DFT results

When C2Cl4N3P (No. 63) (at 2 GPa) is calculated with LDA, the mean atomic volume is 15.7 Å^3/atom.

We ran HISS on Ba2VO3 (No. 12) and found that its mean atomic volume is 16.4 Å^3/atom.

When Ca2Rh (No. 139) is calculated with optB88-vdW, the mean atomic volume is 26.2 Å^3/atom.

When chalcopyrite-type ZnSnSb2 is calculated with LDA, the mean atomic volume is 30.1 Å^3/atom.